DFT results

crystal, symmetry, case, functional, result
Pd2AlPb, P21/c, -, DFT (r2SCAN), atomic volume 18.3 Å^3/atom
C15H7Cl2N4O2, P21/c, under 1 GPa, r2SCAN+D3(BJ), frequency of the lowest Γ-point optical mode (negative values denote imaginary frequencies) 26.86 cm^-1